Simulation summary

RhPt3Zn4 (P4/mmm) by r²SCAN → energy of formation -0.59 eV/atom
Y2Sc2CBi2 (#139) by r²SCAN → energy of formation -0.92 eV/atom
ZrScSr2O6 (#12) by r²SCAN → energy of formation -3.30 eV/atom
Bi4CaSr (#6) by r²SCAN+rVV10 → energy of formation -0.68 eV/atom